amorphous Al2O3 with 7.2 F/nm², reaction Al* + 3 F* + 2 H2(g) → Al vacancy + AlH2F(g) + 2 HF(g) at a top Al atom (originally bonded to 2 O and 2 F), lateral cell area of 1.11 nm² by RPBE//r2SCAN+rVV10 (remark: r2SCAN+rVV10 missed its lab check on which materials etch; one patch of a glass that a learned potential made; the surface is metastable, as it has a lower form) => overall ΔE per removed atom 4.84 eV
α-AlF3(01-12) + 1 AlF3, reaction Al* + 3 F* + 2 CH3SH(g) → AlF(SCH3)2(g) + 2 HF(g) at the added Al atom (originally bonded to 5 F), lateral cell area of 1.92 nm² by RPBE//r2SCAN+rVV10 (remark: r2SCAN+rVV10 missed its lab check on which materials etch) => overall ΔE per removed atom 3.25 eV
β-ZrF4 (100) surface, reaction Zr* + 4 F* + 2 THF(g) → Zr vacancy + ZrF4(THF)2(g) at a top Zr atom (originally bonded to 6 F), lateral cell area of 1.54 nm² by r2SCAN+rVV10 (remark: not checked against measurements) => overall ΔE per removed atom 1.48 eV
fluorinated rutile SnO2(110), with 9.3 F per nm², reaction Sn* + 4 F* + 4 CH4(g) → Sn vacancy + Sn(CH3)4(g) + 4 HF(g) at a top Sn atom (originally bonded to 5 O and 1 F), 1.29 nm² cell by RPBE//r2SCAN+rVV10 (remark: r2SCAN+rVV10 missed its lab check on which materials etch; sensitive to the slab's thickness; the last uptake includes an O atom's return to its site) => overall ΔE per removed atom 5.83 eV